Calculated properties

formula  symmetry  theory  vacuum work function [eV]
Hf$_{2}$Co(312) slab  #140  DFT-r2SCAN  4.0